| Compound | Case | Functional | Remark | Quadrupole coupling C_Q of ²H [MHz] | Field-gradient asymmetry η |
|---|---|---|---|---|---|
| low-density a-InGaZnO₄ model with ρ = 4.75 g·cm⁻³ | H atom (of a hydroxyl; nearest O at 1.000 and 1.70 Å; its O has Ga at 1.87 Å (which has 4 O), Ga at 1.90 Å (4 O)) at interstitial H (charge +1; as a hydroxyl; nearest metals Ga at 2.5 Å, Ga at 2.5 Å, Zn at 2.6 Å, In at 2.9 Å and In at 3.2 Å) | HSE06 on r2SCAN geometries | such values missed their lab check, which had only other elements; a learned potential made the glass; the structure isn't a minimum in HSE06 | 0.192 | 0.12 |